formula, space group, system, theory, electronic DOS in a window of about ±0.4 eV centered on the Fermi energy [states/eV per atom]
Nb5Pt3Si8, Pm, -, LAK, 0.400
Hf2Ta3NbC6, Pm, -3% biaxial strain in the (001) plane, r²SCAN+SOC, 0.271